DFT results

When the neutral hafnium vacancy (site 3 of 3) in tetragonal Hf3MgPd4 [P4/mmm, No. 123] (32-atom supercell, elemental reference states) is calculated with DFT (PBEsol), the formation energy is 1.60 eV.

We ran AM05 on BaBrI [P-62m] and found that its hole mass (harmonic mean over directions) is 0.863 m_e, its shear modulus (Hill average) is 13.64 GPa, its Young's modulus (Hill average) is 35.18 GPa, its elastic constant C11 is 45.43 GPa, its elastic constant C12 is 18.58 GPa and its elastic constant C13 is 20.86 GPa.